formula; symmetry; method; remark; alloy formation enthalpy from the P2/m parent compounds Ca2ZnCdP2 and Ca2ZnCdAs2 [meV per atom]
AsCa4Cd2P3Zn2; Pm, no. 6; PBEsol+D3; doubtful: it includes the strain energy of another functional's geometry; 0.431